Calculated properties

gas-phase dissociative ionization e⁻ + InBr3(PMe3) → InBr3 + PMe3⁺ + 2 e⁻ by r²SCAN-D4//ωB97X-D3(BJ) (remark: not checked against measurements) -> reaction threshold energy from thermochemistry at 0 K 8.99 eV
the gas-phase dissociative ionization e⁻ + CHBrI2 → CHBrI + I⁺ + 2 e⁻ by CCSD(T)//ωB97X-D3(BJ) -> reaction threshold energy from thermochemistry at 0 K 12.14 eV
gas-phase dissociative electron attachment e⁻ + WMe5 → WMe4⁻ + CH3 by ωB97M-V//ωB97X-D3(BJ) (remark: not checked against measurements) -> reaction threshold energy from thermochemistry at 0 K 1.55 eV
Cl-loss channel forming Ta(GeH$_{3}$)Cl$_{3}$⁻ in DEA to gaseous Ta(GeH$_{3}$)Cl$_{4}$ by r²SCAN-D4//ωB97X-D3(BJ) (remark: not checked against measurements) -> reaction threshold energy from thermochemistry at 0 K 1.99 eV
gas-phase dissociative electron attachment e⁻ + PhOMe → Ph⁻ + OCH3, parent molecule: anisole by CCSD(T)//ωB97X-D3(BJ) (remark: not checked against measurements) -> reaction threshold energy from thermochemistry at 0 K 3.21 eV
gas-phase dissociative ionization e⁻ + SiF2(NMe2) → SiF(NMe2)⁺ + F + 2 e⁻ by r²SCAN-D4//ωB97X-D3(BJ) (remark: not checked against measurements) -> reaction threshold energy from thermochemistry at 0 K 13.33 eV
the gas-phase dissociative electron attachment e⁻ + GeH3(vinyl) → GeH3 + C2H3⁻ by ωB97M-V//ωB97X-D3(BJ) (remark: not checked against measurements) -> reaction threshold energy from thermochemistry at 0 K 2.92 eV
the gas-phase dissociative electron attachment e⁻ + GeH2(PMe3) → GeH(PMe3)⁻ + H by CCSD(T)//ωB97X-D3(BJ) (remark: not checked against measurements) -> reaction threshold energy from thermochemistry at 0 K 2.50 eV